Computed values

formula, space group, method, result, expt.
tetragonal Ca2YF7, I4/mmm, r2SCAN+rVV10, ρ 4.18 g cm⁻³; energy relative to competing phases 120 meV per atom; cohesive energy 5.75 eV atom⁻¹, -
Co2RuO4, Imma, r²SCAN, ρ 6.71 g cm⁻³; energy relative to competing phases 87 meV per atom; cohesive energy 5.04 eV atom⁻¹; density of states at the Fermi level 0.39 per eV per atom, -
rhombohedral LaMg2Ni9, R-3m, GGA-PBEsol, ρ 7.52 g cm⁻³; density of states at the Fermi level 1.24 per eV per atom, density 7.11 g/cm³
Rb2Be3(CN2)4, C222, r²SCAN, ρ 2.41 g cm⁻³; energy relative to competing phases -36 meV per atom; cohesive energy 5.38 eV atom⁻¹, -